Calculated properties

Crystal  System  Method  Remark  Change in transition-state energy from the clean surface, with both energies relative to the gas [eV]
CH3CH2I(ad) → C2H5(ad) + I(ad) on EtCp/Ir(111) (EtCp precoverage 1.9 × 10¹⁴ cm⁻²)  cell cross-section 1.61 nm^2  r2SCAN+rVV10//rev-vdW-DF2  the same calculation in rev-vdW-DF2 missed its lab check on clean surfaces' barriers; the clean surface's cell may differ in width; further bonds break past the saddle  0.44
Mo(CH2CHCHCH2)3* → Mo(CH2CHCHCH2)2(CH2CHCHCH)* + H* on Mo(110) already carrying 1.7 × 10¹⁴ CH2CHCHCH2/cm²  cell cross-section 1.75 nm^2  RPBE//rev-vdW-DF2  the clean surface was searched harder than the layer  3.34
bond cleavage in HCOOH* to yield COOH* and H* on Ru(0001) with an acetylacetonate adlayer of 2.5 ligands nm⁻²  1.59 nm² cell, acac: acetylacetonate  r2SCAN+rVV10//rev-vdW-DF2  the same calculation in rev-vdW-DF2 missed its lab check on clean surfaces' barriers; the saddle is mainly another motion than the bond's breaking; the clean surface's cell may differ in width  0.27
reaction Rh(C2H4)2(acac)* → Rh(C2H4)(acac)* + C2H4* on Rh(111) precovered with 11.4 Al per nm²  1.57 nm² cell, acac: acetylacetonate  RPBE//rev-vdW-DF2  the layer has a lower arrangement that the search missed; the barrier may be far too high, as the path may not begin at the reactant's lowest pose; the surface itself rearranges; the search may have missed a lower arrangement of the layer; the clean surface's value is doubtful; it binds differently on the clean surface  -2.30